Computed values

According to r2SCAN+rVV10, the etch step (*Si)GeH2(OH) → *SiH + GeH(OH)(g) (GeH(OH) leaving) on Si(111) surface with each topmost Si atom bonded to one H atom (1.15 nm² cell) has a Si-H distance at the transition state (a bond that the reaction forms) of 1.83 Å, a germanium–hydrogen separation in the transition state for the bond that breaks of 1.74 Å, a germanium–silicon separation in the transition state for the bond that breaks of 2.41 Å and a lower-bound value of the transition structure's imaginary frequency of 330 cm⁻¹.